G0W0 from HSE06 run on V3Si2O8 (Cmce, #64), start: HSE06 finished: HSE06+G0W0 band gap = 1.90 eV, minimum spin-conserving direct band gap (HSE06+G0W0) = 1.90 eV, CBM exchange splitting (G0W0, HSE06 starting point) = 0.00 eV, energy separation between spin-up and spin-down valence band maxima from one-shot GW on HSE06 = 0.00 eV